formula & space group & system & theory & remark & result \\
\hline
AlNiScZn & Imm2, no. 44 & - & PBEsol & - & volume per atom 14.4 A^3/atom \\
Ag3Au4Sn2 & C2/m, no. 12 & (100) surface plane, film thickness 13.1 Å & LDA & doubtful: it includes the strain energy of another functional's geometry & E_surf 1.17 J m-2 \\